Simulation summary

- Y₂Cu₂Pb (space group Cmmm): RPBE adsorption energy of H by RPBE -0.53 eV
- BaTiV2O8 (space group P-3m1): r2SCAN density 3.69 g/cm³, energy above competing phases -14 meV/atom, cohesive energy 6.21 eV/atom
- MgHfIr₂ (space group Fm3̄m): r2SCAN shear modulus 108 GPa, Young's modulus 276 GPa
- Ti3NiC (space group Cmcm), (011) surface, no spin: r2SCAN surface energy 2.2 J/m²
- Nb₄MoSe₁₀ (space group R3m): r2SCAN density 6.02 g/cm³, energy above competing phases 9 meV/atom, cohesive energy 4.72 eV/atom, states at Fermi level 0.26 per eV per atom
- Fe₃PdN (space group Pm3̄m): r2SCAN formation energy -0.1 eV per atom
- Tb2Au2In (space group P4/mbm): r2SCAN+rVV10 volume 23 Å³ per atom
- LaRhS₃ (space group Pnma): r2SCAN bulk modulus 99 GPa